Computed values

Formula  Space group  Functional  Remark  Formation energy [eV per atom]
KLi2LuSb2  P-3m1  r2SCAN+rVV10+SOC  doubtful: it includes the strain energy of another functional's geometry  -0.86
CaRh2Al2  P4/mbm  BEEF-vdW  -  -0.79
LaLuO3  C2/m  PBEsol+D3(BJ)  doubtful: it includes the strain energy of another functional's geometry  -3.63
Cu2LaSbO2SSe  Imm2  SevenNet-l3i5+D3(BJ) (machine-learned potential)  -  -1.43
Pt10GeSi4  C2/m  SevenNet-l3i5 (machine-learned potential)  -  -0.66
FrCs3CuBr3  Amm2  HSE06 hybrid DFT  -  -1.35
Co5Cu2  R-3m  BEEF-vdW  doubtful: it includes the strain energy of another functional's geometry  0.08
V4AlC2P  P-6m2  OFR2  doubtful: it includes the strain energy of another functional's geometry  -0.70
TiCu2Ga  Fm-3m  DFT (PBEsol)  -  -0.28
CeYRh2P2  Pc  PET-OMat-S (machine-learned potential)  -  -1.27
CaLa4Y  P4/mmm  r2SCAN meta-GGA  -  0.03
NiAg6Zn  P4/mmm  mBEEF  doubtful: it includes the strain energy of another functional's geometry  0.10
ZrTiB  Cm  DFT (PBEsol)  -  -0.47
TiMo3  Fm-3m  revTPSS  doubtful: it includes the strain energy of another functional's geometry  -0.12
Mg4IrPtSi2  P-6m2  HSE06 hybrid DFT  doubtful: it includes the strain energy of another functional's geometry  -0.71
Sc8Te11Se  C2  HSE06 hybrid DFT  -  -1.50
YbBr2  Pbcn  LAK  doubtful: it includes the strain energy of another functional's geometry  -2.54
Pb6HfO8  Fm-3m  r2SCAN meta-GGA  -  -1.61
Ca3PbH2  Cmcm  PET-MAD-S 1.6 (machine-learned potential)  -  -0.71
BaCu2P2  P4/nmm  r2SCAN+D3(BJ)  -  -0.60
Y10FeNiTe8  P4/m  HSE06 hybrid DFT  -  -1.20
InGaB4As6  Cm  DFT (PBEsol)  doubtful: it relaxed to a cell whose proportions differ from the given one's by over 8%  0.06
Hf3Ti3Ge2Si  P-62m  r2SCAN+SOC  -  -0.79
Y3CuAl3Si2  P-62m  r2SCAN meta-GGA  -  -0.70